Zn4C (Pm-3m)
functional: PBEsol
density of states within about 0.2 eV of the Fermi level: 0.318 states/eV per atom
shear modulus (Hill average): 10.28 GPa
Young's modulus (Hill average): 29.75 GPa
elastic constant C11: 96.49 GPa
elastic constant C12: 92.10 GPa
elastic constant C44: 24.74 GPa

PtZr2Se3Te2S (Cm)
functional: rev-vdW-DF2
density of states within about 0.2 eV of the Fermi level: 0.397 states/eV per atom

Nb2NiAl3 (R-3m)
functional: LDA
density of states within about 0.2 eV of the Fermi level: 0.631 states/eV per atom

MgCu2-type ScAl2
functional: PBEsol+SOC
density of states within about 0.2 eV of the Fermi level: 0.632 states/eV per atom

CuGaTe2 (Pm)
functional: LDA
density of states within about 0.2 eV of the Fermi level: 0.053 states/eV per atom

Fe2Pd7 (P-62m), cell parameters taken from Fe2Ni7
functional: r2SCAN
density of states within about 0.2 eV of the Fermi level: 0.479 states/eV per atom
spin polarisation near the Fermi level: -35.12 %
largest spin moment on one atom: 3.051 μB

MgNiGa (I4mm), cell parameters taken from MgPdGa
functional: HSE06
density of states within about 0.2 eV of the Fermi level: 0.309 states/eV per atom
mean Fermi velocity: 8.577 10⁵ m/s

Zr4SnC2Sb (P-6m2), 3 GPa
functional: AM05
density of states within about 0.2 eV of the Fermi level: 0.476 states/eV per atom